Computed values

r²SCAN+rVV10 run on rhombohedral AgScO2(01-12) deposited on trigonal Se(10-10) finished: work of separation = 0.420 J/m2, minimum distance across the interface d_min = 2.73 Å, interface dipole = 0.140 eV
r²SCAN+rVV10 run on fcc Al(100) deposited on triclinic Bi4O7(100) (remark: this method failed a lab check: work of separation) finished: work of separation = 3.88 J/m2
r²SCAN+rVV10 run on olivine-type Ca2GeO4(101) deposited on monoclinic Lu2SiO5(10-1) finished: work of separation = 1.91 J/m2, minimum distance across the interface d_min = 2.13 Å, interface dipole = -3.01 eV
r²SCAN+rVV10 run on Pnma MoO3(100) on F-43m LiAlGe(100) finished: work of separation = 1.65 J/m2, minimum distance across the interface d_min = 1.72 Å, interface dipole = 2.33 eV
r²SCAN+rVV10 run on monoclinic Cu2GeS3(010) deposited on cubic InP(110) finished: work of separation = 0.722 J/m2, minimum distance across the interface d_min = 2.16 Å, interface dipole = 0.809 eV
r²SCAN+rVV10 run on P63/mmc Mg(0001) on Pm-3m YMg(100), fit 4 finished: work of separation = 1.61 J/m2, minimum distance across the interface d_min = 3.13 Å, work function difference (Mg minus YMg) = 0.840 eV
r²SCAN+rVV10 run on orthorhombic IrSi(101) deposited on fcc Cu(110), fit 4 finished: work of separation = 3.06 J/m2, minimum distance across the interface d_min = 2.22 Å, work function difference (IrSi minus Cu) = 0.654 eV
r²SCAN+rVV10 run on fluorite-type NiSi2(111) deposited on orthorhombic AlTaO4(010) (remark: this method failed a lab check: work of separation) finished: work of separation = 0.950 J/m2